We ran transition-state theory on optB88-vdW//r2SCAN+rVV10 (no better than guessing on published processes) on the initial uptake of MoO2Cl2 with no inhibitor on bare Co(0001) vs. a-HfO2 (6.7 OH/nm²) (precursor at 10 Pa) (remark: r2SCAN+rVV10 missed its lab check on sticking probabilities; first steps on ideal surfaces, not a film's selectivity; one patch of a glass that a learned potential made; this approach missed its lab check on selectivity; uptake on Co(0001) may be too high) and found that its log10 uptake rate on Co(0001) minus log10 uptake rate on HfO2 at 250 °C is 0.0 and its log10 uptake rate on Co(0001) minus log10 uptake rate on HfO2 at 400 °C is 0.0.